Computed values

formula; space group; theory; r2SCAN Eg w/ SOC [eV]
C9H8N2S; P43; r²SCAN with spin–orbit coupling; 2.85
monoclinic Ag2S3Zr; Cc; r²SCAN with spin–orbit coupling; 0.94
monoclinic Bi2CuO6Sb; P21/c; r²SCAN with spin–orbit coupling; 1.43
orthorhombic AuCs3Ge4; Pmmn; r²SCAN with spin–orbit coupling; 0.99